Relaxed structures from a DFT study of the reaction O-H* + Sn(iPr)(NMe2)3 → O-Sn(iPr)(NMe2)2* + HNMe2 (first ligand exchange) on hydroxylated β-Ga2O3(010), with 5.8 terminal OH and 5.8 bridging OH per nm²

They can include metastable forms and reference structures, such as a clean host or a free molecule. Learned potentials proposed many of the starting structures, and made any amorphous part.

A slab (C9Ga48H57N3O88Sn), relaxed in r2SCAN+rVV10 with the first 64 atoms held:
206
Lattice="11.595 0 0 -2.9132 11.8541 0 0 0 30" pbc="T T F"
H 0.086 2.013 6
H 5.876 2.017 6.003
H 3.481 5.823 6.08
H 9.279 5.826 6.08
H 0.776 6.104 6.14
H 6.575 6.106 6.142
H 3.143 9.469 6.338
H 8.938 9.467 6.337
O 2.661 6.245 6.365
O 8.458 6.245 6.366
O -0.102 5.953 6.536
O 5.697 5.956 6.537
O 2.764 10.25 6.752
O 8.56 10.249 6.75
O -0.211 1.915 6.909
O 5.583 1.913 6.912
H -0.789 7.461 7.335
H 5.008 7.463 7.335
H 4.661 0.448 7.402
H 10.461 0.448 7.402
H -1.98 11.414 7.382
H 3.818 11.414 7.382
H 4.384 3.201 7.571
H 10.173 3.206 7.567
Ga 0.117 4.928 8.009
Ga 5.914 4.929 8.009
Ga 2.827 6.977 7.999
Ga 8.624 6.977 8
O 1.466 0.061 8.066
O 7.263 0.061 8.067
O -1.32 7.886 8.054
O 4.477 7.888 8.054
O 1.3 11.826 8.139
O 7.098 11.827 8.137
O 1.547 3.789 8.156
O 7.344 3.789 8.156
O 4.306 3.982 8.152
O 10.102 3.982 8.155
O 1.374 8.075 8.207
O 7.172 8.075 8.207
Ga 1.709 9.922 8.244
Ga 7.506 9.922 8.243
Ga 1.116 1.959 8.26
Ga 6.912 1.959 8.261
Ga 2.921 4.041 9.534
Ga 8.717 4.042 9.535
Ga 4.236 1.048 9.645
Ga 10.034 1.049 9.644
O 2.686 2.036 9.598
O 8.483 2.036 9.598
O 0.06 5.902 9.586
O 5.857 5.903 9.587
O 2.857 5.961 9.554
O 8.654 5.961 9.555
Ga -0.029 7.827 9.558
Ga 5.768 7.827 9.558
O 0.17 9.835 9.603
O 5.967 9.835 9.604
Ga -1.381 10.825 9.586
Ga 4.416 10.825 9.586
O 2.834 9.941 9.747
O 8.632 9.941 9.747
O 0.026 1.931 9.768
O 5.823 1.93 9.769
O 4.149 3.975 11.042
O -1.292 7.876 11.042
O 4.503 7.889 11.034
O 1.538 3.85 11.132
O 7.341 3.842 11.138
O 9.95 3.982 11.051
Ga -0.036 4.85 11.084
Ga 5.763 4.83 11.061
Ga 2.898 7.009 11.065
Ga 8.695 6.999 11.073
O 1.33 8.016 11.142
O 7.129 8.015 11.139
O 4.274 0.05 11.191
O 10.076 0.046 11.186
Ga 1.327 1.873 11.216
Ga 7.128 1.868 11.225
Ga 1.55 9.994 11.215
Ga 7.345 9.991 11.21
O -1.405 11.817 11.152
O 4.396 11.813 11.159
O 2.774 2.057 12.65
Ga 2.98 4.05 12.557
Ga 8.797 4.034 12.576
O 0.048 5.901 12.597
O 5.847 5.903 12.554
O 2.814 5.967 12.58
O 8.613 5.953 12.589
Ga -0.128 7.817 12.571
Ga 5.667 7.819 12.557
O 0.092 9.802 12.65
O 5.886 9.806 12.65
Ga 4.356 1.067 12.736
Ga 10.151 1.054 12.731
O 0.166 1.927 12.749
O 8.58 2.051 12.661
O 8.502 9.942 12.746
Ga -1.478 10.809 12.699
Ga 4.316 10.819 12.72
O 5.98 1.91 12.756
O 2.703 9.947 12.753
O 4.297 3.99 13.973
O 10.099 3.996 14.02
O -1.425 7.862 14.013
O 4.37 7.861 14.002
Ga 0.083 4.897 14.134
Ga 5.887 4.873 14.059
Ga 2.786 6.968 14.119
Ga 8.591 6.961 14.123
O 7.036 7.951 14.148
Ga 1.426 1.914 14.23
O 1.643 3.916 14.16
O 7.444 3.893 14.174
O 1.229 7.952 14.176
Ga 7.232 9.948 14.227
Ga 1.435 9.965 14.238
O -1.419 11.833 14.238
O 4.275 0.038 14.262
O 10.079 0.025 14.259
Ga 7.228 1.895 14.275
O 4.373 11.824 14.28
Ga 3.241 4.001 15.515
Ga -0.332 7.848 15.541
Ga 5.485 7.829 15.509
O 2.795 2.168 15.62
O 8.636 2.164 15.633
Ga 9.015 4.014 15.551
O 2.844 5.894 15.646
O 5.888 5.943 15.564
O 0.028 9.706 15.603
O 5.841 9.675 15.6
O 5.851 1.969 15.685
O 8.622 5.905 15.651
O 0.074 5.955 15.667
O 2.744 9.889 15.735
Ga 4.232 1.041 15.822
Ga 10.056 1.029 15.816
O 0.107 1.964 15.75
O 8.537 9.886 15.762
Ga -1.413 10.815 15.779
Ga 4.398 10.787 15.822
H 5.758 2.769 16.242
H 5.417 5.391 16.256
H 3.412 6.403 16.307
H 9.139 6.406 16.349
H -0.454 5.455 16.36
H 0.679 1.589 16.454
H 2.217 10.235 16.488
H 7.986 10.329 16.454
O 4.571 4.079 16.83
O 10.126 4.293 17.015
O 4.403 7.496 16.988
O -1.462 7.595 16.998
H -2.024 8.36 17.159
O 4.368 0.013 17.302
H 10.621 3.509 17.27
O -1.414 11.828 17.293
O 7.33 11.839 17.29
H 3.886 8.24 17.394
O 4.604 11.55 17.438
H 1.561 7.472 17.631
H 6.756 0.227 17.696
H 4.266 4.475 17.705
H 6.773 6.414 17.748
H -2.264 11.731 17.75
H 6.437 11.7 17.662
H 0.573 11.776 17.699
H 1.792 5.447 17.947
H 1.017 9.096 18.077
H 6.311 8.969 18.258
H 2.092 3.75 18.353
C 1.531 8.201 18.448
C 2.138 4.782 18.738
C 6.972 6.268 18.81
H 8.055 6.366 18.949
N 2.887 8.554 18.856
N 3.517 5.083 19.119
H 6.702 5.238 19.055
H 0.904 7.781 19.249
C 6.638 8.721 19.271
H 7.731 8.822 19.3
H 2.394 10.548 19.27
H 1.424 4.838 19.571
H 3.95 3.107 19.686
Sn 4.087 7.024 19.668
C 6.243 7.299 19.662
C 2.86 9.693 19.772
H 6.223 9.478 19.941
H 3.877 9.988 20.042
C 3.974 4.114 20.12
H 5.002 4.327 20.421
H 6.493 7.13 20.714
H 2.301 9.491 20.697
H 3.357 4.111 21.028
H 1.797 6.024 21.394
N 3.626 7.017 21.675
C 2.273 6.72 22.088
H 1.63 7.616 22.156
H 5.271 8.2 22.234
C 4.266 7.945 22.579
H 3.708 8.889 22.699
H 2.264 6.248 23.082
H 4.367 7.504 23.582

A slab (C9Ga48H57N3O88Sn), relaxed in r2SCAN+rVV10 with the first 64 atoms held:
206
Lattice="11.595 0 0 -2.9132 11.8541 0 0 0 30" pbc="T T F"
H 0.086 2.013 6
H 5.876 2.017 6.003
H 3.481 5.823 6.08
H 9.279 5.826 6.08
H 0.776 6.104 6.14
H 6.575 6.106 6.142
H 3.143 9.469 6.338
H 8.938 9.467 6.337
O 2.661 6.245 6.365
O 8.458 6.245 6.366
O -0.102 5.953 6.536
O 5.697 5.956 6.537
O 2.764 10.25 6.752
O 8.56 10.249 6.75
O -0.211 1.915 6.909
O 5.583 1.913 6.912
H -0.789 7.461 7.335
H 5.008 7.463 7.335
H 4.661 0.448 7.402
H 10.461 0.448 7.402
H -1.98 11.414 7.382
H 3.818 11.414 7.382
H 4.384 3.201 7.571
H 10.173 3.206 7.567
Ga 0.117 4.928 8.009
Ga 5.914 4.929 8.009
Ga 2.827 6.977 7.999
Ga 8.624 6.977 8
O 1.466 0.061 8.066
O 7.263 0.061 8.067
O -1.32 7.886 8.054
O 4.477 7.888 8.054
O 1.3 11.826 8.139
O 7.098 11.827 8.137
O 1.547 3.789 8.156
O 7.344 3.789 8.156
O 4.306 3.982 8.152
O 10.102 3.982 8.155
O 1.374 8.075 8.207
O 7.172 8.075 8.207
Ga 1.709 9.922 8.244
Ga 7.506 9.922 8.243
Ga 1.116 1.959 8.26
Ga 6.912 1.959 8.261
Ga 2.921 4.041 9.534
Ga 8.717 4.042 9.535
Ga 4.236 1.048 9.645
Ga 10.034 1.049 9.644
O 2.686 2.036 9.598
O 8.483 2.036 9.598
O 0.06 5.902 9.586
O 5.857 5.903 9.587
O 2.857 5.961 9.554
O 8.654 5.961 9.555
Ga -0.029 7.827 9.558
Ga 5.768 7.827 9.558
O 0.17 9.835 9.603
O 5.967 9.835 9.604
Ga -1.381 10.825 9.586
Ga 4.416 10.825 9.586
O 2.834 9.941 9.747
O 8.632 9.941 9.747
O 0.026 1.931 9.768
O 5.823 1.93 9.769
O 4.149 3.973 11.043
O 9.949 3.979 11.048
O -1.294 7.879 11.041
O 4.502 7.888 11.034
O 1.539 3.846 11.133
O 7.339 3.842 11.135
Ga -0.035 4.84 11.072
Ga 5.76 4.83 11.06
Ga 2.897 7.007 11.066
Ga 8.694 7.001 11.074
O 1.329 8.017 11.14
O 7.129 8.018 11.14
O 4.275 0.05 11.191
O 10.074 0.048 11.189
Ga 1.328 1.867 11.222
Ga 7.129 1.865 11.223
Ga 1.549 9.995 11.213
Ga 7.349 9.995 11.214
O -1.403 11.813 11.158
O 4.397 11.811 11.16
O 5.847 5.906 12.55
Ga 2.98 4.041 12.559
Ga 8.787 4.035 12.565
O 0.049 5.904 12.574
O 2.813 5.96 12.579
O 8.61 5.954 12.591
Ga -0.13 7.821 12.566
Ga 5.669 7.822 12.556
Ga 4.353 1.064 12.738
Ga 10.154 1.058 12.737
O 0.174 1.918 12.749
O 5.976 1.912 12.75
O 2.775 2.055 12.659
O 8.579 2.054 12.663
O 0.087 9.803 12.652
O 5.888 9.803 12.653
O 2.704 9.945 12.749
Ga -1.479 10.82 12.719
Ga 4.318 10.816 12.72
O 8.504 9.946 12.752
O 4.299 3.997 13.974
O 10.096 4.013 14.009
O -1.422 7.842 14.02
O 4.375 7.853 14.005
Ga 0.091 4.896 14.095
Ga 5.886 4.883 14.057
Ga 8.591 6.95 14.134
Ga 2.792 6.96 14.118
O 1.643 3.912 14.168
O 7.442 3.903 14.163
O 1.235 7.944 14.161
O 7.042 7.945 14.157
Ga 1.438 9.962 14.232
Ga 7.239 9.954 14.237
O 4.267 0.035 14.264
O 10.063 0.028 14.263
Ga 1.42 1.906 14.263
Ga 7.207 1.891 14.27
O -1.435 11.833 14.273
O 4.363 11.821 14.279
Ga 3.256 3.997 15.521
Ga 9.007 3.995 15.517
Ga -0.31 7.849 15.531
Ga 5.492 7.829 15.509
O 2.795 2.174 15.638
O 8.585 2.167 15.641
O 5.903 5.943 15.572
O 0.105 5.953 15.63
O 0.036 9.694 15.587
O 5.838 9.675 15.599
O 0.029 1.968 15.653
O 5.823 1.979 15.662
O 2.855 5.891 15.652
O 8.647 5.886 15.676
O 2.745 9.873 15.729
Ga 4.22 1.029 15.831
Ga 10.012 1.026 15.825
O 8.536 9.888 15.754
Ga -1.407 10.804 15.814
Ga 4.392 10.784 15.822
H -0.022 2.745 16.239
H 5.752 2.767 16.238
H 5.426 5.386 16.258
H -0.372 5.46 16.342
H 3.423 6.4 16.309
H 9.182 6.4 16.355
H 2.219 10.235 16.476
H 8.002 10.313 16.468
O 4.586 4.092 16.838
O 10.323 4.056 16.883
O -1.395 7.531 17.015
O 4.416 7.5 16.998
O 4.412 0.001 17.304
H -1.861 8.313 17.328
O 7.322 11.848 17.292
H 3.897 8.253 17.38
O 4.571 11.554 17.437
O -1.252 11.515 17.46
H 1.584 7.488 17.622
H 0.837 0.077 17.741
H 6.669 0.134 17.714
H 4.281 4.492 17.71
H 0.611 11.72 17.684
H 6.442 11.696 17.683
H 10.007 4.037 17.79
H 6.791 6.443 17.755
H 1.811 5.459 17.964
H 1.015 9.102 18.08
H 6.312 9.003 18.236
H 2.119 3.764 18.372
C 1.54 8.21 18.445
C 2.162 4.796 18.754
C 6.997 6.318 18.818
N 2.889 8.575 18.863
H 8.079 6.442 18.952
N 3.54 5.107 19.131
H 6.743 5.288 19.082
H 0.915 7.774 19.239
C 6.635 8.771 19.255
H 7.725 8.893 19.291
H 2.362 10.557 19.293
H 1.451 4.852 19.591
H 3.99 3.134 19.698
Sn 4.102 7.055 19.662
C 6.255 7.349 19.659
C 2.843 9.707 19.788
H 6.202 9.529 19.912
C 4.007 4.142 20.132
H 3.855 10.015 20.061
H 5.034 4.364 20.43
H 6.506 7.192 20.713
H 2.286 9.488 20.712
H 3.393 4.135 21.042
H 1.846 6.019 21.415
N 3.659 7.045 21.675
C 2.315 6.727 22.102
H 1.657 7.611 22.171
H 5.285 8.265 22.215
C 4.289 7.989 22.571
H 3.712 8.922 22.694
H 2.323 6.26 23.098
H 4.41 7.553 23.574

A slab (C9Ga48H57N3O88Sn), relaxed in r2SCAN+rVV10 with the first 64 atoms held:
206
Lattice="11.595 0 0 -2.9132 11.8541 0 0 0 30" pbc="T T F"
H 0.086 2.013 6
H 5.876 2.017 6.003
H 3.481 5.823 6.08
H 9.279 5.826 6.08
H 0.776 6.104 6.14
H 6.575 6.106 6.142
H 3.143 9.469 6.338
H 8.938 9.467 6.337
O 2.661 6.245 6.365
O 8.458 6.245 6.366
O -0.102 5.953 6.536
O 5.697 5.956 6.537
O 2.764 10.25 6.752
O 8.56 10.249 6.75
O -0.211 1.915 6.909
O 5.583 1.913 6.912
H -0.789 7.461 7.335
H 5.008 7.463 7.335
H 4.661 0.448 7.402
H 10.461 0.448 7.402
H -1.98 11.414 7.382
H 3.818 11.414 7.382
H 4.384 3.201 7.571
H 10.173 3.206 7.567
Ga 0.117 4.928 8.009
Ga 5.914 4.929 8.009
Ga 2.827 6.977 7.999
Ga 8.624 6.977 8
O 1.466 0.061 8.066
O 7.263 0.061 8.067
O -1.32 7.886 8.054
O 4.477 7.888 8.054
O 1.3 11.826 8.139
O 7.098 11.827 8.137
O 1.547 3.789 8.156
O 7.344 3.789 8.156
O 4.306 3.982 8.152
O 10.102 3.982 8.155
O 1.374 8.075 8.207
O 7.172 8.075 8.207
Ga 1.709 9.922 8.244
Ga 7.506 9.922 8.243
Ga 1.116 1.959 8.26
Ga 6.912 1.959 8.261
Ga 2.921 4.041 9.534
Ga 8.717 4.042 9.535
Ga 4.236 1.048 9.645
Ga 10.034 1.049 9.644
O 2.686 2.036 9.598
O 8.483 2.036 9.598
O 0.06 5.902 9.586
O 5.857 5.903 9.587
O 2.857 5.961 9.554
O 8.654 5.961 9.555
Ga -0.029 7.827 9.558
Ga 5.768 7.827 9.558
O 0.17 9.835 9.603
O 5.967 9.835 9.604
Ga -1.381 10.825 9.586
Ga 4.416 10.825 9.586
O 2.834 9.941 9.747
O 8.632 9.941 9.747
O 0.026 1.931 9.768
O 5.823 1.93 9.769
O 4.149 3.972 11.042
O -1.291 7.874 11.046
O 4.503 7.889 11.033
O 1.538 3.847 11.132
O 7.341 3.845 11.138
O 9.95 3.983 11.053
Ga -0.034 4.848 11.081
Ga 5.761 4.829 11.06
Ga 2.898 7.008 11.065
Ga 8.693 7.001 11.073
O 1.33 8.015 11.142
O 7.127 8.016 11.135
O 4.277 0.049 11.19
O 10.074 0.049 11.187
Ga 1.328 1.87 11.218
Ga 7.128 1.871 11.226
Ga 1.549 9.993 11.215
Ga 7.345 9.993 11.207
O -1.404 11.815 11.153
O 4.395 11.815 11.158
O 2.775 2.051 12.65
Ga 2.98 4.043 12.557
Ga 8.797 4.04 12.577
O 0.049 5.899 12.594
O 5.844 5.902 12.552
O 2.816 5.962 12.578
O 8.614 5.96 12.593
Ga -0.127 7.815 12.574
Ga 5.667 7.82 12.556
O 0.092 9.797 12.649
O 5.882 9.811 12.646
Ga 4.36 1.067 12.735
Ga 10.15 1.06 12.732
O 8.579 2.059 12.662
O 8.502 9.94 12.737
Ga -1.478 10.809 12.705
Ga 4.312 10.823 12.72
O 0.169 1.924 12.753
O 5.982 1.915 12.758
O 2.703 9.945 12.752
O 4.3 3.987 13.973
O 10.096 4.002 14.025
O -1.416 7.857 14.033
O 4.367 7.862 14.001
Ga 0.091 4.885 14.123
Ga 5.886 4.877 14.058
Ga 2.79 6.962 14.116
Ga 8.586 6.981 14.12
O 7.022 7.951 14.133
Ga 1.428 1.896 14.237
O 1.65 3.907 14.155
O 7.444 3.9 14.183
O 1.234 7.945 14.176
Ga 1.438 9.965 14.237
Ga 7.223 9.96 14.215
O 4.282 0.038 14.259
O 10.071 0.034 14.258
Ga 7.231 1.897 14.279
O -1.419 11.816 14.253
O 4.373 11.826 14.28
Ga 3.241 3.995 15.512
Ga -0.311 7.844 15.545
Ga 5.485 7.832 15.505
O 2.798 2.164 15.622
O 8.64 2.17 15.635
Ga 9.006 4.023 15.55
O 2.848 5.89 15.646
O 5.888 5.946 15.565
O 8.621 5.927 15.649
O 0.045 9.701 15.597
O 5.842 9.676 15.602
O 0.109 1.966 15.749
O 5.852 1.961 15.694
O 0.089 5.932 15.662
O 8.539 9.848 15.686
O 2.749 9.893 15.737
Ga 4.229 1.032 15.823
Ga 10.06 1.025 15.825
Ga -1.424 10.769 15.795
Ga 4.402 10.793 15.823
H 5.753 2.766 16.244
H -0.459 5.431 16.335
H 5.416 5.393 16.256
H 3.418 6.398 16.304
H 9.114 6.429 16.354
H 0.676 1.583 16.453
H 8.006 10.128 16.456
H 2.219 10.248 16.484
O 4.571 4.078 16.83
O 10.095 4.323 17.033
O 4.406 7.499 16.99
O -1.46 7.7 17.006
O 4.349 0.003 17.303
O 10.243 0.025 17.322
H 10.561 3.533 17.324
O -1.435 11.804 17.289
H 3.894 8.249 17.385
O 4.597 11.56 17.439
H 1.58 7.491 17.64
H 6.767 0.275 17.667
H 4.268 4.475 17.703
H 6.778 6.409 17.745
H -2.291 11.71 17.738
H 6.435 11.737 17.685
H 0.548 11.765 17.684
H -1.039 7.345 17.795
H 1.805 5.456 17.931
H 1.035 9.119 18.078
H 6.285 8.977 18.254
H 2.086 3.765 18.364
C 1.545 8.224 18.454
C 2.137 4.8 18.736
C 6.971 6.262 18.807
H 8.054 6.35 18.949
N 2.896 8.568 18.871
N 3.515 5.096 19.124
H 6.689 5.236 19.055
H 7.743 8.812 19.233
H 0.915 7.809 19.261
C 6.65 8.723 19.253
H 2.415 10.566 19.276
H 1.416 4.872 19.563
H 3.934 3.118 19.695
Sn 4.099 7.034 19.669
C 6.253 7.304 19.656
C 2.874 9.71 19.782
H 6.268 9.48 19.942
C 3.964 4.126 20.128
H 3.893 9.999 20.051
H 4.992 4.333 20.43
H 6.508 7.14 20.708
H 2.313 9.514 20.708
H 3.345 4.128 21.035
H 1.804 6.044 21.395
N 3.638 7.027 21.677
C 2.283 6.74 22.089
H 1.645 7.639 22.154
H 5.292 8.197 22.24
C 4.284 7.95 22.583
H 3.733 8.899 22.702
H 2.269 6.269 23.083
H 4.38 7.507 23.585

A slab (C9Ga48H57N3O88Sn), relaxed in r2SCAN+rVV10 with the first 64 atoms held:
206
Lattice="11.595 0 0 -2.9132 11.8541 0 0 0 30" pbc="T T F"
H 0.086 2.013 6
H 5.876 2.017 6.003
H 3.481 5.823 6.08
H 9.279 5.826 6.08
H 0.776 6.104 6.14
H 6.575 6.106 6.142
H 3.143 9.469 6.338
H 8.938 9.467 6.337
O 2.661 6.245 6.366
O 8.458 6.245 6.366
O -0.102 5.953 6.536
O 5.697 5.956 6.538
O 2.764 10.25 6.752
O 8.56 10.249 6.75
O -0.211 1.915 6.909
O 5.583 1.913 6.912
H -0.789 7.461 7.334
H 5.008 7.463 7.335
H 4.661 0.448 7.402
H 10.461 0.448 7.402
H -1.98 11.414 7.382
H 3.818 11.414 7.382
H 4.384 3.201 7.571
H 10.173 3.206 7.567
Ga 0.117 4.928 8.009
Ga 5.914 4.929 8.009
Ga 2.827 6.977 7.999
Ga 8.624 6.977 8
O 1.466 0.061 8.066
O 7.262 0.062 8.067
O -1.32 7.886 8.054
O 4.476 7.888 8.054
O 1.3 11.826 8.138
O 7.098 11.827 8.137
O 1.547 3.789 8.156
O 7.344 3.789 8.156
O 4.306 3.982 8.152
O 10.102 3.982 8.155
O 1.374 8.075 8.206
O 7.172 8.075 8.206
Ga 1.709 9.922 8.244
Ga 7.506 9.922 8.244
Ga 1.116 1.959 8.26
Ga 6.912 1.959 8.261
Ga 2.921 4.041 9.534
Ga 8.717 4.042 9.535
Ga 4.236 1.048 9.644
Ga 10.034 1.049 9.644
O 2.686 2.036 9.598
O 8.483 2.036 9.598
O 0.06 5.902 9.586
O 5.857 5.903 9.587
O 2.857 5.961 9.554
O 8.654 5.961 9.554
Ga -0.03 7.827 9.558
Ga 5.768 7.827 9.558
O 0.17 9.834 9.603
O 5.967 9.835 9.604
Ga -1.381 10.825 9.586
Ga 4.416 10.825 9.586
O 2.834 9.941 9.747
O 8.632 9.941 9.747
O 0.026 1.931 9.768
O 5.823 1.93 9.769
O 4.151 3.979 11.048
O 9.946 3.974 11.042
O -1.295 7.887 11.035
O 4.503 7.879 11.041
O 1.541 3.843 11.135
O 7.337 3.846 11.133
Ga -0.037 4.831 11.061
Ga 5.762 4.841 11.072
Ga 2.896 7 11.074
Ga 8.694 7.007 11.068
O 1.331 8.017 11.139
O 7.126 8.017 11.14
O 4.276 0.048 11.19
O 10.074 0.05 11.19
Ga 1.331 1.866 11.223
Ga 7.126 1.867 11.222
Ga 1.552 9.994 11.214
Ga 7.347 9.995 11.213
O -1.401 11.812 11.159
O 4.395 11.812 11.158
Ga 2.989 4.036 12.565
Ga 8.778 4.041 12.558
O 0.05 5.907 12.551
O 5.847 5.904 12.574
O 2.814 5.955 12.592
O 8.611 5.96 12.58
Ga -0.128 7.822 12.557
Ga 5.668 7.821 12.566
Ga 4.356 1.059 12.738
Ga 10.151 1.064 12.737
O 0.178 1.912 12.749
O 5.972 1.918 12.748
O 2.781 2.055 12.662
O 8.572 2.055 12.657
O 0.09 9.803 12.653
O 5.886 9.802 12.651
O 8.502 9.944 12.749
Ga -1.479 10.816 12.719
Ga 4.319 10.818 12.718
O 2.707 9.944 12.751
O 4.298 4.013 14.008
O 10.098 3.997 13.97
O 4.379 7.842 14.022
O -1.422 7.852 14.008
Ga 0.089 4.886 14.06
Ga 5.89 4.894 14.094
Ga 2.795 6.952 14.136
Ga 8.591 6.958 14.121
O 1.644 3.904 14.165
O 7.442 3.911 14.166
O 1.244 7.945 14.156
O 7.036 7.944 14.164
Ga 1.441 9.953 14.236
Ga 7.238 9.962 14.233
O 4.266 0.028 14.263
O 10.065 0.034 14.261
Ga 1.408 1.893 14.272
Ga 7.218 1.904 14.262
O -1.433 11.823 14.277
O 4.362 11.831 14.272
Ga 3.211 3.995 15.517
Ga 9.058 3.993 15.519
Ga -0.306 7.83 15.513
Ga 5.494 7.848 15.531
O 5.827 1.97 15.649
O 2.789 2.166 15.64
O 8.592 2.171 15.635
O 0.106 5.945 15.576
O 5.905 5.95 15.627
O 0.04 9.675 15.599
O 5.835 9.695 15.585
O 0.027 1.976 15.666
O 2.852 5.887 15.678
O 8.655 5.888 15.654
O 2.739 9.883 15.749
O 8.541 9.883 15.736
Ga 4.216 1.026 15.826
Ga 10.017 1.028 15.828
Ga -1.403 10.787 15.82
Ga 4.389 10.801 15.812
H 5.782 2.742 16.241
H -0.063 2.775 16.228
H -0.371 5.382 16.259
H 5.43 5.46 16.342
H 9.219 6.395 16.315
H 3.386 6.396 16.358
H 2.206 10.302 16.466
H 8.012 10.269 16.471
O 10.394 4.082 16.825
O 4.524 4.056 16.884
O -1.379 7.503 17.007
O 4.423 7.53 17.023
O 7.293 11.848 17.297
O 1.532 11.851 17.294
H -1.878 8.257 17.399
H 3.98 8.315 17.36
O -1.216 11.555 17.435
O 4.541 11.507 17.461
H 7.455 7.488 17.617
H 6.627 0.063 17.743
H 0.894 0.162 17.705
H 10.084 4.48 17.708
H 0.652 11.697 17.685
H 6.406 11.712 17.679
H 4.208 4.038 17.791
H 1.002 6.45 17.783
H 7.622 5.453 17.986
H 6.907 9.119 18.029
H 0.451 9.021 18.196
C 7.373 8.212 18.434
H 7.867 3.77 18.48
C 7.98 4.818 18.797
C 1.238 6.372 18.845
H 2.316 6.544 18.949
N 8.695 8.542 18.954
N 9.391 5.082 19.086
H 1.032 5.343 19.15
H 6.671 7.8 19.174
C 0.792 8.826 19.215
H 1.877 8.985 19.235
H 8.222 10.553 19.275
H 9.781 3.12 19.738
H 7.323 4.964 19.667
Sn -1.671 7.037 19.697
C 0.47 7.403 19.665
C 8.629 9.706 19.837
H 0.342 9.583 19.86
C 9.847 4.146 20.119
H -1.968 9.981 20.18
H -0.704 4.338 20.381
H 0.748 7.3 20.719
H 7.999 9.546 20.723
H 9.252 4.206 21.041
H 7.382 7.335 21.247
N 9.416 7.06 21.689
C 8.02 6.953 22.046
H 7.707 5.914 22.258
H -0.272 6.601 22.447
C -1.324 6.544 22.731
H 7.799 7.54 22.95
H 10.053 5.492 22.988
H -1.443 7.127 23.656
